First-principles data

At the r2SCAN+rVV10 level, LiCa2YMg2S6 (C2/m, #12) shows a formation energy of -2.08 eV/atom.
According to r2SCAN, Ca7Ti6Al5 (P-4m2, #115) has a formation energy of -0.20 eV/atom.
At the r2SCAN+rVV10 level, Ca2LaAgAsBr5 (P-3m1, #164) shows a formation energy of -1.91 eV/atom.
At the r2SCAN level, Nb7Pd4Pt12Au4 (C2/m) shows a formation energy of -0.59 eV/atom.
At the r2SCAN level, MgSc8(SH)6S10 (C2, #5) shows a formation energy of -1.53 eV/atom.
At the r2SCAN+U+rVV10 level, RbGd2CuO4 (P-3m1) shows a formation energy of -2.76 eV/atom.
According to r2SCAN, LuNb3O6 (P6322, #182) has a formation energy of -2.97 eV/atom.
At the r2SCAN level, ThTeS (Pnma) shows a formation energy of -1.96 eV/atom.
According to r2SCAN, Ni21Pd7B (R-3) has a formation energy of 0.02 eV/atom.
At the r2SCAN level, GaAl8N9 (P3m1) shows a formation energy of -1.52 eV/atom.
At the r2SCAN level, MnFe6Al3 (P21/m) shows a formation energy of -0.15 eV/atom.
According to r2SCAN+rVV10, DyAlO3 (Pnma) has a formation energy of -3.74 eV/atom. Measurements on it find a formation enthalpy of -1794.6 kJ/mol (perovskite, 298 K).